DFT results

Crystal & Symmetry & Theory & Remark & Result \\
\hline
orthorhombic CaIrRh & Imma, orthorhombic & r2SCAN & metallic, and in good metals electrons carry most of the heat & K/G 2.49; longitudinal sound velocity 4.82 km s⁻¹; transverse sound velocity 2.47 km s⁻¹; Debye sound velocity v_D 2.76 km s⁻¹; Debye temperature (Θ_D) 316 K; amorphous limit of the lattice thermal conductivity 0.80 W m⁻¹ K⁻¹ \\
cubic Cl6Cs2LiPu & Fm-3m, cubic & r2SCAN+rVV10 & - & Pu spin moment magnitude (with SOC) 4.50 μ_B; total spin magnetic moment with spin-orbit coupling 4.85 μB per formula unit \\
tetragonal In2MgPo4 & I-42m, tetragonal & r2SCAN+rVV10 & - & density of states effective mass for electrons 0.049 m_0; 300 K effective density of conduction-band states N_C 2.7e+17 per cm³; ΔE to next CB 1.91 eV; hole mass 0.45 m_0; DOS effective mass m*_DOS (holes) 1.1 m_0; effective density of states for holes at room temperature 2.8e+19 per cm³ \\
rhombohedral HfK4Pu3S8 & R-3m, rhombohedral & r2SCAN+rVV10 & - & mean Bader charge on potassium atoms 0.80 e; mean Bader charge on plutonium atoms 1.72 e; mean Bader charge on hafnium atoms 2.23 e; mean Bader charge on sulfur atoms -1.32 e \\